DFT results

Q: What does RPBE+D3 give for ZnSe (-2.4% uniaxial strain along [001])?
A: The computed bandgap energy is 1.4 eV.
Experiment gives unstrained ZnSe (zincblende, F-43m) a band gap of 2.7 eV (298 K).